crystal & symmetry & case & method & remark & result \\
\hline
CuAu-I ordered In$_{0.5}$Ga$_{0.5}$As & - & H interstitial complexed with Si replacing In, ordered alloy, ground-state structure in each charge state & DFT-r2SCAN & the pair may not be bound; not checked against measurements & (+2/0) level relative to the valence band maximum 0.12 eV; rate of change with pressure of E$_T$ − E$_V$ for the (+2/0) level -48 meV/GPa; ∂(E$_{CBM}$ − ε(+2/0))/∂P 144 meV/GPa \\
subsurface interstitial B under the Mo(110) surface & - & 1.8 B atoms/nm², most stable site up to 2.15 Å deep & rev-vdW-DF2 & - & lowest of three vibrational eigenfrequencies with only the B atom free to move 537 cm^-1; middle of the three vibrational frequencies of B (host atoms fixed) 549 cm^-1; frozen-host frequency of the hardest of the three vibrational modes of the boron atom 794 cm^-1 \\
the gas-phase dissociative ionization e⁻ + TeMe(SiH3) → TeMe + SiH3⁺ + 2 e⁻ & - & - & B2GP-PLYP-D3(BJ)//ωB97X-D3(BJ) & not checked against measurements & reaction threshold energy from thermochemistry at 0 K 10.61 eV \\
dimerized Si(100) (2×1) with a single F chemisorbed on every dimer atom & - & one impact of a neutral 5 eV Cl atom, incident along the normal, on a line that passes 1.31 Å from Si 2.5 Å below the top and 0.63 Å from Si 3.9 Å below the top, slab at 0 K & r2SCAN+rVV10 on r2SCAN geometries & not checked against measurements; one trajectory, not a mean & lasting energy change (of the relaxed slab holding the Cl and whatever left it, at rest, over the untouched slab and the free projectile) -2.26 eV \\
initially uncovered monoclinic-phase HfO$_2$ ($\bar{1}$11) facet following adsorption of 6.9 HBr per square nanometre & - & removal of one surface atom as H2O(g), surface area of 1.31 nm² per cell & rev-vdW-DF2//r2SCAN+rVV10 & not checked against measurements; a rebuilt layer, which a real surface needn't reach; an upper bound & E$_{removal}$ (easiest site found, any ligands from the surface) 1.02 eV \\
F interstitial in amorphous Ga$_2$O$_3$ & - & site occupied as fluoride at defect charge -1, Ga cations 1.97, 2.26 and 2.32 Å from F, electron chemical potential at the CBM, ½F$_2$ reference state & HISS & a learned potential made the glass; not checked against measurements; one site in one model & E$_{form}$, charge state -1 -4.00 eV \\
amorphous InGaZnO$_4$ quenched at 3 K/ps & - & O atom (bonded to 1 In and 3 Zn; 3.48 Å from the defect) at interstitial H (charge +1; as a hydroxyl; nearest metals Zn at 2.4 Å, In at 2.6 Å, In at 2.7 Å, Zn at 2.9 Å and Zn at 3.0 Å) & LAK on r2SCAN geometries & such values missed their lab check; a learned potential made the glass & ¹⁷O quadrupolar coupling constant C_Q -1.58 MHz \\
amorphous In-Ga-Zn oxide (In:Ga:Zn = 1:1:4) & - & H atom (neighbours Zn at 1.62 Å (which has 3 O), Zn at 1.71 Å (3 O); nearest O at 2.56 and 2.58 Å) at an O vacancy holding two H (charge 0; as two H on metals; the missing O was bonded to 1 In and 3 Zn; nearest metals Zn at 1.9 Å, Zn at 2.1 Å, Zn at 2.3 Å, In at 2.6 Å and Zn at 3.1 Å) & HSE06 on r2SCAN geometries & such values missed their lab check, which had only other elements; a learned potential made the glass & C_Q (e²qQ/h) of ²H 0.058 MHz; EFG asymmetry parameter η 0.64 \\
O vacancy with added F near the amorphous SiO$_2$/amorphous InGaZnO$_4$ interface (model 2) & - & a-InGaZnO$_4$ side of interface 1, d = 6.6 Å & HISS & one site in one model; a nearby site is lower; a lower state of another sort isn't counted; a lower structure may be missing; not checked against measurements & binding energy of F relative to a free F atom (positive if bound), Fermi level at the VBM of amorphous InGaZnO$_4$ 3.08 eV; detachment energy of fluorine as a free atom when the Fermi level lies at midgap of amorphous InGaZnO$_4$ 4.86 eV \\
Gd/F co-substituted polar orthorhombic ZrO$_2$, Gd at 6.25% of the cation sublattice and F at 3.12% of the anion sublattice & - & fully relaxed, one Zr$_{30}$Gd$_2$O$_{62}$F$_2$ SQS, lowest unconstrained polarization switching pathway found for 32 f.u. & r2SCAN+rVV10 & not checked against measurements & polarization switching barrier 35.1 meV per formula unit \\
the gas-phase insertion Co(tmeda)Cl2 + SiH2 → Co(SiH2Cl)(tmeda)Cl & - & tmeda: tetramethylethylenediamine & ωB97X-D3(BJ) & - & reacting Co-Cl bond length in reactant 1 2.21 Å; Co–Cl Mayer bond order in the first reactant (reacting bond) 0.85; Hirshfeld stockholder charge of the first reactant's cobalt atom 0.26 e \\
Ga,Sc-codoped m-ZrO$_2$ (P21/c), 6.25% Ga and 6.25% Sc per cation site, compensating V_O on 3.12% of O sites & - & cell and ions relaxed to zero stress, single Zr$_{28}$Ga$_2$Sc$_2$O$_{62}$ SQS cell & DFT (LDA) & not checked against measurements & ⟨ε$_∞$⟩ 5.16 \\
4H-silicon carbide & P6$_3$mc & Cu replacing Si, 4H polytype, charge -2, spin 1/2, on the hexagonal site of Si, about Cs symmetry, nucleus: Cu with 4 C at 2.01 to 2.05 Å, part of the defect and with the most spin & r2SCAN on HSE06 geometries & transition-metal guests' couplings missed their lab check; much of the isotropic part may be the PAW potential's error; the orbital term is left out, and may be large & copper-63 isotropic hyperfine parameter -114 MHz \\
interstitial H in amorphous In-Ga-O with an In/Ga atomic ratio of 1/2 & - & averaged over sites & DFT-r2SCAN & a learned potential made the glass; not checked against measurements & lowest barrier for a single proton hop to another O in the +1 charge state 0.73 eV \\
zinc-blende GaP & F-43m & In on Ga's site, neutral, 1e20 defects/cm³ & PBEsol (partly with r2SCAN force constants) + T-matrix and Boltzmann transport & the same calculation in r2SCAN missed its lab check & mean defect scattering rate of 0.5 THz phonons 0.0063 ns⁻¹; mean defect scattering rate of 1 THz phonons 0.15 ns⁻¹; mean defect scattering rate of 1.5 THz phonons 1.8 ns⁻¹; mean defect scattering rate of 2 THz phonons 40 ns⁻¹; mean defect scattering rate of 3 THz phonons 29 ns⁻¹ \\
ligand redistribution BCl$_3$(g) + AlH$_3$(g) → BHCl$_2$(g) + AlH$_2$Cl(g) & - & - & ωB97M-V//ωB97X-D3(BJ) & - & transmission coefficient κ (Eckart tunneling, highest TS, 100 °C) 1; transmission coefficient κ (Eckart tunneling, highest TS, 200 °C) 1; transmission coefficient κ (Eckart tunneling, highest TS, 300 °C) 1; transmission coefficient κ (Eckart tunneling, highest TS, 400 °C) 1 \\
aluminum antimonide & F$\bar{4}$3m & substitutional Sn on the Sb site at the (111) intrinsic stacking fault, net charge -1 e & HSE06 on r2SCAN geometries (VASP) & not checked against measurements; uncertain by about 0.005 eV from the potential step across the fault & dopant segregation energy at the site closest to the fault plane, taken from the side of the polar fault with the lower dopant energy, negative values meaning segregation is favored 0.005 eV; minimum segregation energy over sites near the planar fault, for the side of the polar fault on which the defect has the lower energy, negative if bound to the fault 0.001 eV \\
the reaction cyclo[CH(SiCl2)CHCHCHCH]* → (Cp)* + SiCl2* on Si-terminated hexagonal MoSi2(10-11) & - & - & harmonic transition-state theory on optB88-vdW//rev-vdW-DF2 & the same calculation in rev-vdW-DF2 missed its lab check on barriers & base-10 logarithm of the forward reaction rate constant in s⁻¹ at 200 °C 2.4; base-10 logarithm of the forward reaction rate constant in s⁻¹ at 300 °C 4.4; base-10 logarithm of the forward reaction rate constant in s⁻¹ at 400 °C 5.8; log10 of the reverse reaction rate per site in s⁻¹ at unit coverages and 300 °C 6.4 \\
gas-phase dissociative electron attachment e⁻ + EtOH → C2H5⁻ + OH & - & parent molecule: ethanol & CCSD(T)//ωB97X-D3(BJ) & not checked against measurements & reaction threshold energy from thermochemistry at 0 K 4.18 eV \\
the reaction SiBr2N(CH3)2* → N(CH3)2* + SiBr2* on Si-terminated tetragonal WSi2(112) & - & - & rev-vdW-DF2 & not checked against measurements & Δ$_r$E for separately adsorbed species 0.11 eV \\
octafluorocyclobutane adsorbed on AlN(0001), with NH2 on three in four of the top Al atoms and NH3 on the rest & - & undissociated, 1.00 molecules/nm² & RPBE-D3//r2SCAN+rVV10 & not checked against measurements; the slab has an unscreened polarization field & adsorption energy (negative if bound) -0.26 eV \\
amorphous Ta$_2$O$_5$ surface with an OH density of 4.7 nm⁻² & - & reaction O-H* + HfCpCl3 → O-Hf(C5H5)Cl2* + HCl (HfCpCl3 = trichloro(cyclopentadienyl)hafnium), 1.27 nm² periodic slab, gas held at 10 Pa & transition-state theory on ωB97M-V//r2SCAN+rVV10 & r2SCAN+rVV10 missed its lab check on sticking probabilities; includes a surface proton's move; one patch of a glass that a learned potential made; other bonds change too; the slab has a lower form; with estimated vibrations & Arrhenius activation energy of the surface reaction starting from the adsorbed state at 250 °C 0.90 eV; log10 of the surface reaction rate constant relative to the adsorbed state, k in s⁻¹, T = 250 °C 3.9 \\
Ga$_{0.75}$Sc$_{0.25}$N (wurtzite), La content 4.17% of cation sites & - & cell and ions relaxed to zero stress, single Ga$_{34}$Sc$_{12}$La$_2$N$_{48}$ SQS cell & r2SCAN+rVV10 & - & mean BEC of N perpendicular to c -2.84 e; average Born effective charge of N along the c axis -2.97 e \\
substrate-free Hf$_{0.5}$Zr$_{0.5}$O$_2$ film 6 cation layers thick, cut parallel to the (110) plane of the tetragonal P42/nmc crystal & - & 3.6 × 3.6 × 5.2 Å cell setting, Hf/Zr ordered in alternate layers, 2 excess O bound as peroxide per 26 Å² of each surface & r2SCAN+rVV10 & not checked against measurements; it may have no barrier to the lower form; only metastable; the k-mesh can miss a band edge & ionization energy averaged over both surfaces 8.04 eV; depth of the conduction band minimum below the vacuum level, averaged over both faces 4.81 eV; calculated band gap E$_g$ (counting any surface states) 3.2 eV \\